Simulation summary

According to r2SCAN meta-GGA, NbCuZn (I4mm, No. 107) has a density of states at the Fermi level of 0.50 per eV per atom.
At the r2SCAN meta-GGA level, WRh2Zn2 (Cmmm, No. 65) shows a density of states at the Fermi level of 0.42 per eV per atom.
According to r2SCAN meta-GGA, SrMn4P2 (Cmmm) has a density of states at the Fermi level of 0.38 per eV per atom.
According to r2SCAN meta-GGA, Cr2Ni5Rh2 (P-1, No. 2) has a density of states at the Fermi level of 1.22 per eV per atom.
At the r2SCAN meta-GGA level, IrAu3Zn4 (P4/mmm, No. 123) shows a density of states at the Fermi level of 0.24 per eV per atom.
According to r2SCAN meta-GGA, Mg5GaSn6 (Cmmm) has a density of states at the Fermi level of 0.38 per eV per atom.
At the r2SCAN meta-GGA level, ScZrPtZn (Pmmm) shows a density of states at the Fermi level of 0.55 per eV per atom.
At the r2SCAN meta-GGA level, CaPd3As (Imma, No. 74) shows a density of states at the Fermi level of 0.30 per eV per atom.